- gaseous Ru(dmbd)(CO), name: carbonyl(2,3-dimethylbutadiene)ruthenium: G0W0@ωB97X-D3(BJ)//ωB97X-D3(BJ) (remark: not checked against measurements) ionisation energy of occupied level 7, counted from the highest, degenerate levels grouped 12.5 eV, ionisation energy of occupied level 8, counted from the highest, degenerate levels grouped 12.8 eV, ionisation energy of occupied level 9, counted from the highest, degenerate levels grouped 13.2 eV, ionisation energy of occupied level 10, counted from the highest, degenerate levels grouped 13.8 eV, ionisation energy of occupied level 11, counted from the highest, degenerate levels grouped 14.4 eV, ionisation energy of occupied level 12, counted from the highest, degenerate levels grouped 14.5 eV
- gaseous GeCl3(SMe), name: trichloro(methanethiolato)germane: G0W0@ωB97X-D3(BJ)//ωB97X-D3(BJ) ionisation energy of occupied level 7, counted from the highest, degenerate levels grouped 13.8 eV, ionisation energy of occupied level 8, counted from the highest, degenerate levels grouped 14.5 eV, ionisation energy of occupied level 9, counted from the highest, degenerate levels grouped 15.8 eV, ionisation energy of occupied level 10, counted from the highest, degenerate levels grouped 17.9 eV
- gaseous SiMe2Cl2, name: dichlorodimethylsilane: G0W0@ωB97X-D3(BJ)//ωB97X-D3(BJ) ionisation energy of occupied level 7, counted from the highest, degenerate levels grouped 15.2 eV, ionisation energy of occupied level 8, counted from the highest, degenerate levels grouped 17.0 eV
- gaseous CClBrI, name: bromochloroiodomethyl radical: G0W0@ωB97X-D3(BJ)//ωB97X-D3(BJ) (remark: not checked against measurements) ionisation energy of occupied level 7, counted from the highest, degenerate levels grouped 13.5 eV, ionisation energy of occupied level 8, counted from the highest, degenerate levels grouped 14.6 eV, ionisation energy of occupied level 9, counted from the highest, degenerate levels grouped 15.0 eV, ionisation energy of occupied level 10, counted from the highest, degenerate levels grouped 15.4 eV, ionisation energy of occupied level 11, counted from the highest, degenerate levels grouped 18.7 eV, ionisation energy of occupied level 12, counted from the highest, degenerate levels grouped 19.3 eV
- gaseous TaF(OH), name: fluoro(hydroxo)tantalum: G0W0@ωB97X-D3(BJ)//ωB97X-D3(BJ) (remark: not checked against measurements; a ground state's spin is unsure) ionisation energy of occupied level 7, counted from the highest, degenerate levels grouped 30.7 eV, ionisation energy of occupied level 8, counted from the highest, degenerate levels grouped 35.1 eV
- gaseous SiF, name: fluorosilylidyne radical: G0W0@ωB97X-D3(BJ)//ωB97X-D3(BJ) (remark: not checked against measurements) ionisation energy of occupied level 7, counted from the highest, degenerate levels grouped 37.3 eV
- gaseous GeCl3(dmae), name: trichloro(2-dimethylaminoethoxy)germane: G0W0@ωB97X-D3(BJ)//ωB97X-D3(BJ) ionisation energy of occupied level 7, counted from the highest, degenerate levels grouped 12.3 eV, ionisation energy of occupied level 8, counted from the highest, degenerate levels grouped 13.1 eV, ionisation energy of occupied level 9, counted from the highest, degenerate levels grouped 13.6 eV, ionisation energy of occupied level 10, counted from the highest, degenerate levels grouped 13.9 eV, ionisation energy of occupied level 11, counted from the highest, degenerate levels grouped 14.1 eV, ionisation energy of occupied level 12, counted from the highest, degenerate levels grouped 15.1 eV
- gaseous WOBr4, name: tetrabromooxotungsten: G0W0@ωB97X-D3(BJ)//ωB97X-D3(BJ) (remark: not checked against measurements) ionisation energy of occupied level 7, counted from the highest, degenerate levels grouped 13.8 eV, ionisation energy of occupied level 8, counted from the highest, degenerate levels grouped 14.3 eV, ionisation energy of occupied level 9, counted from the highest, degenerate levels grouped 15.0 eV, ionisation energy of occupied level 10, counted from the highest, degenerate levels grouped 15.1 eV, ionisation energy of occupied level 11, counted from the highest, degenerate levels grouped 24.2 eV, ionisation energy of occupied level 12, counted from the highest, degenerate levels grouped 24.8 eV
- gaseous CHF2I, name: difluoroiodomethane: G0W0@ωB97X-D3(BJ)//ωB97X-D3(BJ) ionisation energy of occupied level 7, counted from the highest, degenerate levels grouped 18.0 eV, ionisation energy of occupied level 8, counted from the highest, degenerate levels grouped 19.6 eV, ionisation energy of occupied level 9, counted from the highest, degenerate levels grouped 19.8 eV
- gaseous La(SiMe3)Cl2, name: dichloro(trimethylsilyl)lanthanum: G0W0@ωB97X-D3(BJ)//ωB97X-D3(BJ) (remark: not checked against measurements) ionisation energy of occupied level 7, counted from the highest, degenerate levels grouped 13.9 eV, ionisation energy of occupied level 8, counted from the highest, degenerate levels grouped 14.3 eV, ionisation energy of occupied level 9, counted from the highest, degenerate levels grouped 15.1 eV, ionisation energy of occupied level 10, counted from the highest, degenerate levels grouped 15.4 eV, ionisation energy of occupied level 11, counted from the highest, degenerate levels grouped 15.7 eV, ionisation energy of occupied level 12, counted from the highest, degenerate levels grouped 22.3 eV
- gaseous ZrCl2(OH)2, name: dichlorodihydroxozirconium: G0W0@ωB97X-D3(BJ)//ωB97X-D3(BJ) (remark: not checked against measurements) ionisation energy of occupied level 7, counted from the highest, degenerate levels grouped 13.1 eV, ionisation energy of occupied level 8, counted from the highest, degenerate levels grouped 13.3 eV, ionisation energy of occupied level 9, counted from the highest, degenerate levels grouped 17.6 eV, ionisation energy of occupied level 10, counted from the highest, degenerate levels grouped 24.1 eV, ionisation energy of occupied level 11, counted from the highest, degenerate levels grouped 30.8 eV, ionisation energy of occupied level 12, counted from the highest, degenerate levels grouped 38.6 eV
- gaseous RuF3Cl, name: chlorotrifluororuthenium: G0W0@ωB97X-D3(BJ)//ωB97X-D3(BJ) (remark: not checked against measurements; a ground state's spin is unsure) ionisation energy of occupied level 7, counted from the highest, degenerate levels grouped 13.8 eV, ionisation energy of occupied level 8, counted from the highest, degenerate levels grouped 14.0 eV, ionisation energy of occupied level 9, counted from the highest, degenerate levels grouped 14.2 eV, ionisation energy of occupied level 10, counted from the highest, degenerate levels grouped 14.8 eV, ionisation energy of occupied level 11, counted from the highest, degenerate levels grouped 14.8 eV, ionisation energy of occupied level 12, counted from the highest, degenerate levels grouped 15.1 eV
- gaseous PO2Br, name: bromodioxophosphorus: G0W0@ωB97X-D3(BJ)//ωB97X-D3(BJ) ionisation energy of occupied level 7, counted from the highest, degenerate levels grouped 15.6 eV, ionisation energy of occupied level 8, counted from the highest, degenerate levels grouped 16.2 eV, ionisation energy of occupied level 9, counted from the highest, degenerate levels grouped 18.8 eV
- gaseous EtCHO, name: propanal: G0W0@ωB97X-D3(BJ)//ωB97X-D3(BJ) ionisation energy of occupied level 7, counted from the highest, degenerate levels grouped 16.3 eV, ionisation energy of occupied level 8, counted from the highest, degenerate levels grouped 16.9 eV, ionisation energy of occupied level 9, counted from the highest, degenerate levels grouped 19.1 eV
- gaseous GeHMe2, name: hydridodimethylgermanium: G0W0@ωB97X-D3(BJ)//ωB97X-D3(BJ) (remark: not checked against measurements) ionisation energy of occupied level 7, counted from the highest, degenerate levels grouped 14.5 eV, ionisation energy of occupied level 8, counted from the highest, degenerate levels grouped 16.2 eV, ionisation energy of occupied level 9, counted from the highest, degenerate levels grouped 16.9 eV, ionisation energy of occupied level 10, counted from the highest, degenerate levels grouped 22.2 eV, ionisation energy of occupied level 11, counted from the highest, degenerate levels grouped 22.8 eV
- gaseous GaMe(OSiMe3), name: methyl(trimethylsiloxo)gallium: G0W0@ωB97X-D3(BJ)//ωB97X-D3(BJ) (remark: not checked against measurements) ionisation energy of occupied level 7, counted from the highest, degenerate levels grouped 12.1 eV, ionisation energy of occupied level 8, counted from the highest, degenerate levels grouped 13.4 eV, ionisation energy of occupied level 9, counted from the highest, degenerate levels grouped 13.8 eV, ionisation energy of occupied level 10, counted from the highest, degenerate levels grouped 14.2 eV, ionisation energy of occupied level 11, counted from the highest, degenerate levels grouped 14.5 eV, ionisation energy of occupied level 12, counted from the highest, degenerate levels grouped 16.3 eV
- gaseous V(OH)2, name: dihydroxovanadium: G0W0@ωB97X-D3(BJ)//ωB97X-D3(BJ) (remark: not checked against measurements) ionisation energy of occupied level 7, counted from the highest, degenerate levels grouped 29.9 eV
- gaseous AsF2, name: arsenic difluoride: G0W0@ωB97X-D3(BJ)//ωB97X-D3(BJ) (remark: not checked against measurements) ionisation energy of occupied level 7, counted from the highest, degenerate levels grouped 16.4 eV, ionisation energy of occupied level 8, counted from the highest, degenerate levels grouped 17.2 eV, ionisation energy of occupied level 9, counted from the highest, degenerate levels grouped 20.7 eV, ionisation energy of occupied level 10, counted from the highest, degenerate levels grouped 21.7 eV, ionisation energy of occupied level 11, counted from the highest, degenerate levels grouped 36.6 eV, ionisation energy of occupied level 12, counted from the highest, degenerate levels grouped 37.3 eV
- gaseous Zr(MeCp)2(OMe), name: methoxobis(methylcyclopentadienyl)zirconium: G0W0@ωB97X-D3(BJ)//ωB97X-D3(BJ) (remark: not checked against measurements) ionisation energy of occupied level 7, counted from the highest, degenerate levels grouped 10.1 eV, ionisation energy of occupied level 8, counted from the highest, degenerate levels grouped 12.2 eV, ionisation energy of occupied level 9, counted from the highest, degenerate levels grouped 12.3 eV, ionisation energy of occupied level 10, counted from the highest, degenerate levels grouped 12.6 eV, ionisation energy of occupied level 11, counted from the highest, degenerate levels grouped 13.1 eV, ionisation energy of occupied level 12, counted from the highest, degenerate levels grouped 13.4 eV
- gaseous RhCl(CO)2, name: dicarbonylchlororhodium: G0W0@ωB97X-D3(BJ)//ωB97X-D3(BJ) (remark: not checked against measurements) ionisation energy of occupied level 7, counted from the highest, degenerate levels grouped 12.5 eV, ionisation energy of occupied level 8, counted from the highest, degenerate levels grouped 16.8 eV, ionisation energy of occupied level 9, counted from the highest, degenerate levels grouped 17.0 eV, ionisation energy of occupied level 10, counted from the highest, degenerate levels grouped 17.1 eV, ionisation energy of occupied level 11, counted from the highest, degenerate levels grouped 17.5 eV, ionisation energy of occupied level 12, counted from the highest, degenerate levels grouped 20.0 eV
- gaseous RuF3(OH), name: trifluoro(hydroxo)ruthenium: G0W0@ωB97X-D3(BJ)//ωB97X-D3(BJ) (remark: not checked against measurements; a ground state's spin is unsure) ionisation energy of occupied level 7, counted from the highest, degenerate levels grouped 13.9 eV, ionisation energy of occupied level 8, counted from the highest, degenerate levels grouped 14.5 eV, ionisation energy of occupied level 9, counted from the highest, degenerate levels grouped 14.5 eV, ionisation energy of occupied level 10, counted from the highest, degenerate levels grouped 14.9 eV, ionisation energy of occupied level 11, counted from the highest, degenerate levels grouped 15.2 eV, ionisation energy of occupied level 12, counted from the highest, degenerate levels grouped 15.5 eV
- gaseous SeOCl, name: chlorooxoselenium: G0W0@ωB97X-D3(BJ)//ωB97X-D3(BJ) (remark: not checked against measurements) ionisation energy of occupied level 7, counted from the highest, degenerate levels grouped 13.5 eV, ionisation energy of occupied level 8, counted from the highest, degenerate levels grouped 14.4 eV, ionisation energy of occupied level 9, counted from the highest, degenerate levels grouped 14.8 eV, ionisation energy of occupied level 10, counted from the highest, degenerate levels grouped 15.2 eV, ionisation energy of occupied level 11, counted from the highest, degenerate levels grouped 15.5 eV, ionisation energy of occupied level 12, counted from the highest, degenerate levels grouped 20.9 eV
- gaseous IrMe(CO), name: carbonyl(methyl)iridium: G0W0@ωB97X-D3(BJ)//ωB97X-D3(BJ) (remark: not checked against measurements) ionisation energy of occupied level 7, counted from the highest, degenerate levels grouped 14.4 eV, ionisation energy of occupied level 8, counted from the highest, degenerate levels grouped 15.3 eV, ionisation energy of occupied level 9, counted from the highest, degenerate levels grouped 16.0 eV, ionisation energy of occupied level 10, counted from the highest, degenerate levels grouped 18.8 eV, ionisation energy of occupied level 11, counted from the highest, degenerate levels grouped 22.3 eV, ionisation energy of occupied level 12, counted from the highest, degenerate levels grouped 34.0 eV
- gaseous Mo(C2Me2)(CO)4, name: (2-butyne)tetracarbonylmolybdenum: G0W0@ωB97X-D3(BJ)//ωB97X-D3(BJ) (remark: not checked against measurements) ionisation energy of occupied level 7, counted from the highest, degenerate levels grouped 14.4 eV, ionisation energy of occupied level 8, counted from the highest, degenerate levels grouped 14.6 eV, ionisation energy of occupied level 9, counted from the highest, degenerate levels grouped 14.8 eV, ionisation energy of occupied level 10, counted from the highest, degenerate levels grouped 15.0 eV, ionisation energy of occupied level 11, counted from the highest, degenerate levels grouped 15.0 eV, ionisation energy of occupied level 12, counted from the highest, degenerate levels grouped 15.2 eV